Computed values

rev-vdW-DF2 predicts that the reaction CH3C* → CH3* + C* on Si-terminated hexagonal MoSi2(10-11) has a C-C distance in the transition state (breaking bond) of 2.00 Å, a magnitude of the transition state's imaginary frequency (rigid slab) of 496 cm-1, a net Bader charge on the adsorbate in the transition state of -2.04 e and a zero-point correction to the forward barrier of -0.08 eV.
rev-vdW-DF2 predicts that loss of a C atom from CH3C* to the Rh(111) surface, leaving CH3* + C* has a C-C distance in the transition state (breaking bond) of 2.07 Å, a magnitude of the transition state's imaginary frequency (rigid slab) of 385 cm-1, a net Bader charge on the adsorbate in the transition state of -0.32 e and a zero-point correction to the forward barrier of -0.07 eV.
rev-vdW-DF2 predicts that cyclo[CCCH(O)CHCHCH]* → CCHCHCHCH(C)O* on Ru(10-11) has a C-C distance in the transition state (breaking bond) of 2.02 Å, a magnitude of the transition state's imaginary frequency (rigid slab) of 430 cm-1, a net Bader charge on the adsorbate in the transition state of -1.34 e and a zero-point correction to the forward barrier of -0.06 eV.
rev-vdW-DF2 predicts that loss of a C atom from CCHC* to the Ir(211) surface, leaving CHC* + C* has a C-C distance in the transition state (breaking bond) of 2.23 Å, a magnitude of the transition state's imaginary frequency (rigid slab) of 353 cm-1, a net Bader charge on the adsorbate in the transition state of -0.76 e and a zero-point correction to the forward barrier of -0.08 eV.